AgVS2 (silver vanadium sulfide) in P63/mmc, no. 194 was studied in WC, where its R at 589 nm equals 44.34 %, its index of refraction at 589 nm equals 2.478, its optical constant k at λ = 589 nm equals 2.390, its index of refraction at 193 nm equals 1.144 and its optical constant k at λ = 193 nm equals 1.782.